| crystal | symmetry | system | method | remark | result |
|---|---|---|---|---|---|
| Cu3Ag7 | R-3m, No. 166 | neutral missing Cu atom (V_Cu) (12-fold site), Cu-rich limit, 40-atom supercell | DFT (PBEsol) | - | formation energy E_f 1.00 eV |
| Rh2O3(II)-type aluminum(III) oxide | - | substitutional Zr on the Al site (Zr_Al), 1/16 substitution | DFT (r2SCAN) | - | length of lattice vector a 7.064 Å; unit-cell parameter b 4.847 Å; length of lattice vector c 5.015 Å; average bond length at the dopant site (6 nearest neighbors) 2.181 Å; atomic volume change ΔΩ/Ω0 3.203 % |
| PdRb2H6 | Fm-3m, No. 225 | substitutional Sr on the Rb site (Sr_Rb), 1/8 substitution | DSH | doubtful: the result may have an error that comes from the set-up or the analysis | computed largest eigenvalue gap in the neighborhood of the Fermi level 4.801 eV |
| stannite CdCu2GeTe4 | - | substitutional Co on the Cu site (Co_Cu), 1/8 substitution | DFT (r2SCAN) | - | length of lattice vector a 6.195 Å; length of lattice vector c 12.03 Å; average bond length at the dopant site (4 nearest neighbors) 2.573 Å; atomic volume change ΔΩ/Ω0 0.628 % |
| Pd2AuAgSn4 | P2/m | neutral Au-on-Sn antisite (next to 1 Ag, 2 Au and 3 Pd), 32-atom cell, from the pure elements | PET-OMAD-S (machine-learned potential) | - | formation energy E_f 1.05 eV |
| CuInTe2 | Pmn21 | (100) surface, 8.8 Å film | r²SCAN+SOC | doubtful: it includes the strain energy of another functional's geometry | surface formation energy 0.29 J m-2 |
| Sb2STe2 | P2/m | - | PET-OMat-S+D3(BJ) (machine-learned potential) | - | Hill-averaged shear modulus GH 17.78 GPa; Hill-averaged Young's modulus 45.31 GPa; Γ-point frequency of the computational cell's topmost phonon branch 211.5 cm^-1; Poisson's ratio νH in the Hill approximation 0.274 |
| InY6Te5 | C2/m, No. 12 | - | r²SCAN+SOC | - | density of electronic states g(E) within roughly 0.4 eV on either side of the Fermi level 0.413 states/eV per atom |